Formula	Symmetry	Functional	Result
LaPt2CuGa2	No. 65	r²SCAN	Fermi-level density of states g(EF) in the presence of SOC 0.50 per eV per atom
Y3PtIn3Ge2	No. 189	r²SCAN	Fermi-level density of states g(EF) in the presence of SOC 0.45 per eV per atom
C16H8Br4I3S12	P-1	r²SCAN+rVV10	Fermi-level density of states g(EF) in the presence of SOC 0.12 per eV per atom
HfMnIr2	No. 47	r²SCAN	Fermi-level density of states g(EF) in the presence of SOC 0.29 per eV per atom; binding energy per atom relative to free atoms (SOC included) 6.29 eV atom⁻¹
Hf2V3Cr	R-3m	r²SCAN	Fermi-level density of states g(EF) in the presence of SOC 1.38 per eV per atom; binding energy per atom relative to free atoms (SOC included) 4.90 eV atom⁻¹
Mg4Ag2Au	No. 166	r²SCAN	Fermi-level density of states g(EF) in the presence of SOC 0.25 per eV per atom
SrPtIn	P21/m	r²SCAN	Fermi-level density of states g(EF) in the presence of SOC 0.54 per eV per atom
La4Co2Sn5	No. 12	r²SCAN	Fermi-level density of states g(EF) in the presence of SOC 0.34 per eV per atom
Ba3Au2Zn4	No. 12	r²SCAN	Fermi-level density of states g(EF) in the presence of SOC 0.59 per eV per atom
Ni6Pt5	No. 1	r²SCAN	Fermi-level density of states g(EF) in the presence of SOC 0.81 per eV per atom; binding energy per atom relative to free atoms (SOC included) 4.91 eV atom⁻¹
Ti4CoSn	P4/mcc	r²SCAN	Fermi-level density of states g(EF) in the presence of SOC 1.01 per eV per atom
δ-plutonium	No. 225	r²SCAN	Fermi-level density of states g(EF) in the presence of SOC 2.80 per eV per atom
Y2Ru3Sn5	No. 72	r²SCAN	Fermi-level density of states g(EF) in the presence of SOC 0.22 per eV per atom
UFe2P2	No. 139	r²SCAN	Fermi-level density of states g(EF) in the presence of SOC 0.72 per eV per atom
Cs5NpO5	C2/m	r²SCAN+rVV10	Fermi-level density of states g(EF) in the presence of SOC 0.05 per eV per atom
Ba2PtAu6Zn	C2/m	r²SCAN	Fermi-level density of states g(EF) in the presence of SOC 0.38 per eV per atom